Ba<sub>3</sub>CrN<sub>3</sub> (P6<sub>3</sub>/m)
functional: r2SCAN meta-GGA
density: 5.12 g/cm³
energy above competing phases: -44 meV/atom
cohesive energy: 4.36 eV/atom

B2 MnNi
functional: r2SCAN meta-GGA
density: 7.57 g/cm³
energy above competing phases: -65 meV/atom
cohesive energy: 4.23 eV/atom
states at Fermi level: 0.51 per eV per atom